DFT results

| crystal | symmetry | system | functional | remark | result |
|---|---|---|---|---|---|
| Ag2HPS4 | P1 | - | PBEsol | - | frequency of the lowest Γ-point optical mode (negative values denote imaginary frequencies) 29.84 cm-1; average ε_∞ 7.125; long-wavelength index of refraction (isotropic average) 2.669 |
| K2FrF3 | P-3m1 | +2.4% axial strain along [0001] at fixed cross-section | SG4 | - | frequency of the lowest Γ-point optical mode (negative values denote imaginary frequencies) 45.00 cm-1; average ε_∞ 2.225; long-wavelength index of refraction (isotropic average) 1.492; extraordinary minus ordinary refractive index -0.034 |
| Sc2Cu2SO3 | Cm | - | r2SCAN | - | frequency of the lowest Γ-point optical mode (negative values denote imaginary frequencies) 73.72 cm-1 |
| CsScO2 | R-3m | - | PET-MAD-S 1.6 (machine-learned potential) | - | frequency of the lowest Γ-point optical mode (negative values denote imaginary frequencies) 72.69 cm-1; orientation-averaged phonon thermal conductivity at 300 K 6.997 W m-1 K-1; lattice thermal conductivity perpendicular to the c axis at 300 K 7.432 W m-1 K-1; lattice thermal conductivity parallel to c (300 K) 6.127 W m-1 K-1; Tr(κ_L)/3 at 300 K with zero isotopic mass variance 6.997 W m-1 K-1 |
| Co2Rb3CsO4 | Amm2 | - | SevenNet-l3i5 (machine-learned potential) | - | frequency of the lowest Γ-point optical mode (negative values denote imaginary frequencies) 42.39 cm-1 |
| LaIn2AuO6 | P-1 | - | PBEsol | - | frequency of the lowest Γ-point optical mode (negative values denote imaginary frequencies) 89.07 cm-1; average ε_∞ 5.536; long-wavelength index of refraction (isotropic average) 2.353 |
| Mn2FeNi | Pmm2 | at 6 GPa | SG4 | - | frequency of the lowest Γ-point optical mode (negative values denote imaginary frequencies) 152.4 cm-1 |
| Al4Cu5Ta | P4/mmm | - | r2SCAN | - | frequency of the lowest Γ-point optical mode (negative values denote imaginary frequencies) 72.05 cm-1 |
| In2PbGeTe2 | Cm | +3% biaxial strain in the (001) plane | r²SCAN+rVV10 | doubtful: differences from other cells or methods may come from unequal k-meshes, smearings or other settings | frequency of the lowest Γ-point optical mode (negative values denote imaginary frequencies) 28.47 cm-1 |
| Cu2YGeP | I4mm | - | PBEsol | - | frequency of the lowest Γ-point optical mode (negative values denote imaginary frequencies) 30.64 cm-1 |
| Rh2LaP2 | I4/mmm | - | PBEsol | - | frequency of the lowest Γ-point optical mode (negative values denote imaginary frequencies) 101.4 cm-1; ab-plane electron-phonon resistivity at 300 K 75.21 micro-ohm cm; c-axis electron-phonon resistivity at 300 K 48.99 micro-ohm cm; EPC constant λ 1.268; mean free path of electrons at 300 K 2.130 nm |
| Hg2Ca2SiGe | P-6m2 | - | PET-OMAD-S (machine-learned potential) | - | frequency of the lowest Γ-point optical mode (negative values denote imaginary frequencies) -74.83 cm-1 |
| Zn4YAl | P6/mmm | - | HSE06 | - | frequency of the lowest Γ-point optical mode (negative values denote imaginary frequencies) 58.61 cm-1 |
| GaPdSrBa | R3m | under 2 GPa pressure | HSE06 | - | frequency of the lowest Γ-point optical mode (negative values denote imaginary frequencies) 54.73 cm-1 |
| BiSr3Br3 | Pm-3m | - | PET-OMAD-S+D3(BJ) (machine-learned potential) | - | frequency of the lowest Γ-point optical mode (negative values denote imaginary frequencies) 36.22 cm-1; orientation-averaged phonon thermal conductivity at 300 K 1.568 W m-1 K-1; Tr(κ_L)/3 at 300 K with zero isotopic mass variance 1.573 W m-1 K-1 |
| Co2YCaGe2 | P-3m1 | - | r2SCAN | doubtful: it relaxed to a cell whose proportions differ from the given one's by over 8% | frequency of the lowest Γ-point optical mode (negative values denote imaginary frequencies) 85.91 cm-1 |
| Ge3N2 | R-3m | - | PET-OMat-S (machine-learned potential) | - | frequency of the lowest Γ-point optical mode (negative values denote imaginary frequencies) -149.4 cm-1 |
| ZnCN2 | I-42d | - | PBEsol | - | frequency of the lowest Γ-point optical mode (negative values denote imaginary frequencies) 56.09 cm-1; orientation-averaged phonon thermal conductivity at 300 K 6.243 W m-1 K-1; lattice thermal conductivity perpendicular to the c axis at 300 K 5.995 W m-1 K-1; lattice thermal conductivity parallel to c (300 K) 6.741 W m-1 K-1; Tr(κ_L)/3 at 300 K with zero isotopic mass variance 6.333 W m-1 K-1 |
| Al4Ir5Mo | P4/mmm | - | PET-OMAD-S (machine-learned potential) | - | frequency of the lowest Γ-point optical mode (negative values denote imaginary frequencies) 61.30 cm-1 |
| PtHfSr | P4/nmm | - | SevenNet-l3i5 (machine-learned potential) | - | frequency of the lowest Γ-point optical mode (negative values denote imaginary frequencies) 36.66 cm-1 |
| HfVCN | P4/nmm | - | PBEsol | - | frequency of the lowest Γ-point optical mode (negative values denote imaginary frequencies) 108.3 cm-1 |
| Cs2SeF2Cl4 | I4/mmm | - | LDA | - | frequency of the lowest Γ-point optical mode (negative values denote imaginary frequencies) -37.98 cm-1 |
| Sc3AgGa2 | P4/mmm | - | r2SCAN | - | frequency of the lowest Γ-point optical mode (negative values denote imaginary frequencies) 85.46 cm-1 |
| Ag4CaP2 | Cmmm | under 2.5 GPa pressure | MACE-MPA-0 (machine-learned potential) | - | frequency of the lowest Γ-point optical mode (negative values denote imaginary frequencies) 70.81 cm-1 |
| TiHf2S6 | P-3m1 | (0001) biaxial strain, ε = -2% | MACE-MPA-0+D3(BJ) (machine-learned potential) | - | frequency of the lowest Γ-point optical mode (negative values denote imaginary frequencies) 20.49 cm-1 |
| PbSnSSe | R3m | at 1.5 GPa | r2SCAN | - | frequency of the lowest Γ-point optical mode (negative values denote imaginary frequencies) 13.16 cm-1 |
| AlMo2VN4 | P3m1 | - | PBEsol | - | frequency of the lowest Γ-point optical mode (negative values denote imaginary frequencies) 82.00 cm-1 |
| AlK3P2 | Ibam | - | PET-OMAD-S (machine-learned potential) | - | frequency of the lowest Γ-point optical mode (negative values denote imaginary frequencies) 65.64 cm-1 |
| ordered OsSi0.75Ge0.25 | R3 | - | r2SCAN | - | frequency of the lowest Γ-point optical mode (negative values denote imaginary frequencies) 124.1 cm-1 |
| SnNiGe | F-43m | - | PBEsol | - | frequency of the lowest Γ-point optical mode (negative values denote imaginary frequencies) 156.2 cm-1; EPC constant λ 0.364; mean free path of electrons at 300 K 9.859 nm |
| ZnRbP | P4/nmm | - | PBEsol | doubtful: the k-mesh, or the interpolation on it, may be too coarse | frequency of the lowest Γ-point optical mode (negative values denote imaginary frequencies) 44.16 cm-1 |
| PdS2Cl6 | P-1 | - | rVV10 | - | frequency of the lowest Γ-point optical mode (negative values denote imaginary frequencies) 56.52 cm-1 |